DFT results

Calculations on Ni₂TiAl (Fm3̄m) with DFT (r2SCAN) yield a D(EF) of 0.83 per eV per atom.
Calculations on Sc₄CSe₃ (I4/mmm) with DFT (r2SCAN) yield a D(EF) of 0.46 per eV per atom.
With DFT (r2SCAN), we obtain for Au₇Sn₅ (P1̄) a D(EF) of 0.36 per eV per atom.
With DFT (r2SCAN), we obtain for ZrPd₆Al₅ (Cmmm) a D(EF) of 0.35 per eV per atom.
With DFT (r2SCAN), we obtain for La₄ZrSn₃ (I4/mcm) a D(EF) of 0.65 per eV per atom.
With DFT (r2SCAN), we obtain for Ba₂Mg₄Ge₃Bi (P4̄m2) a D(EF) of 0.15 per eV per atom.
With DFT (r2SCAN), we obtain for Mg11In9Ga4 (Cmmm) a D(EF) of 0.34 per eV per atom.
With r2SCAN+rVV10, we obtain for ordered Cs₀.₅Rb₁.₅NpTe₃ (C2/m) a D(EF) of 0.19 per eV per atom.
With DFT (r2SCAN), we obtain for LaMgIrZn₂ (Imm2) a D(EF) of 0.43 per eV per atom.
Calculations on Ba2AgGa4Si3 (P-4m2) with DFT (r2SCAN) yield a D(EF) of 0.39 per eV per atom.
With DFT (r2SCAN), we obtain for CeRh₆Si₄ (P6̄m2) a D(EF) of 0.37 per eV per atom.
With DFT (r2SCAN), we obtain for Pd₄Au₅Zn (P4/mmm) a D(EF) of 0.43 per eV per atom.
Calculations on HfNbIr₆ (P4/mmm) with DFT (r2SCAN) yield a D(EF) of 0.45 per eV per atom.
With DFT (r2SCAN), we obtain for La₃Ni₂Ru (P4/mmm) a D(EF) of 0.50 per eV per atom.
With DFT (r2SCAN), we obtain for Sc₃HfNi₈ (R3m) a D(EF) of 0.78 per eV per atom.
Calculations on Ca2PtZn7 (P-4m2) with DFT (r2SCAN) yield a D(EF) of 0.42 per eV per atom.